Calculated properties

PBEsol+DMFT run on Y2CoIr2Ni (space group C2/m) finished: calculated Eg = 0.00 eV
HSE06 hybrid DFT run on Pb2SnHgSe4 (space group P2/m) finished: calculated Eg = 0.00 eV
GLLB-SC run on SiH3Br (bromosilane) (space group Cmc21) finished: me* = 0.78 m0
rev-vdW-DF2 run on SnIn4Se7 (space group P-3m1) finished: mean distance to the closest neighbouring atom = 2.778 Å, cell length a = 4.037 Å, mean distance between the indium site and the 6 closest atoms = 2.833 Å